Simulation summary

r²SCAN+rVV10 run on freestanding (010)-oriented HfO2 thin film 8 cation layers thick, cut from the ferroelectric orthorhombic Pca2_1 phase, c as the polar axis, 2 O removed from each side per 26 Å² cell, 2 F added for every O removed (remark: not checked against measurements) finished: effective coordination number in cation layer 1 (counted from the surface, mean of both faces) = 6.7, effective coordination number in cation layer 2 (counted from the surface, mean of both faces) = 6.5, effective coordination number in cation layer 3 (counted from the surface, mean of both faces) = 6.7, effective coordination number in cation layer 4 (counted from the surface, mean of both faces) = 6.8
r²SCAN+rVV10 run on isolated slab with 2 metal-atom layers built from bulk antipolar Pbca ZrO2 in the (100) orientation, 10.1 x 5.3 x 5.1 Å reference cell for hkl, uncovered surfaces (remark: not checked against measurements) finished: effective coordination number in cation layer 1 (counted from the surface, mean of both faces) = 5.3
r²SCAN+rVV10 run on freestanding (001)-oriented Hf0.5Zr0.5O2 thin film 2 cation layers thick, cut from the ferroelectric orthorhombic Pca2_1 phase, P ∥ c, alternating Hf/Zr planes, 2 H2O(ads)/26 Å² on each face (remark: not checked against measurements; it may have no barrier to the lower form; only metastable) finished: effective coordination number in cation layer 1 (counted from the polarization's positive face) = 6.6, effective coordination number in cation layer 2 (counted from the polarization's positive face) = 7.5
r²SCAN+rVV10 run on unsupported (101) slab of rutile TiO2 (space group P42/mnm) containing 6 cation layers, 2×1 cell, with 2 × (O replaced by 2 F) on each face per 50 Å² cell (remark: not checked against measurements) finished: effective coordination number in cation layer 1 (counted from the surface, mean of both faces) = 4.7, effective coordination number in cation layer 2 (counted from the surface, mean of both faces) = 5.7, effective coordination number in cation layer 3 (counted from the surface, mean of both faces) = 5.9